compound & space group & case & theory & remark & result \\
\hline
4H-SiC & P63mc & Ga on Si's site next to O on C's site, 4H polytype, charge -1, on the C site with 4 Si at 1.89 Å and the Si site with 4 C at 1.89 to 1.90 Å, atom: C with 3 Si at 1.84 to 1.85 Å and 1 Ga at 1.98 Å, 2.0 Å from the defect & r2SCAN & - & net Bader charge on C in the ground state -2.55 e; shift in the QTAIM atomic charge of C from its value in the defect-free crystal 0.22 e \\
α-cristobalite SiO2(101) with 4.9 Q³ silanols/nm² & - & C atom (in C8H21N2Sn; bonded to 3 H and C; one of 3 alike) of the adsorbed product of the step O-H* + Sn(tBu)(NMe2)3 → O-Sn(tBu)(NMe2)2* + HNMe2, adsorbate coverage of 0.61 per nm² & r2SCAN on r2SCAN+rVV10 geometries & the product may have lower forms & C Bader charge (ground state) -0.05 e; Bader charge on C in the core-hole state, including the charge of the hole -1.14 e; number of electrons gained by the adsorbate on core-hole formation from Bader analysis, which overestimates the charge transfer 0.07; highest minus lowest initial-state C 1s core-level shift (CLS) among like atoms 0.33 eV \\
hydroxylated monoclinic HfO2(-111), with 2.3 terminal OH, 2.3 bridging OH and 2.3 H2O per nm² & - & C atom (bonded to 2 H, O and C) of intact adsorbed EtOH, coverage 0.76 per nm² & r2SCAN on r2SCAN+rVV10 geometries & - & C Bader charge (ground state) 0.46 e; Bader charge on C in the core-hole state, including the charge of the hole -0.62 e; number of electrons gained by the adsorbate on core-hole formation from Bader analysis, which overestimates the charge transfer 0.13 \\